Formula & Symmetry & Theory & Calculated band gap [eV] \\
\hline
Li4SnPbI8 & P-1 & HSEsol & 2.62 \\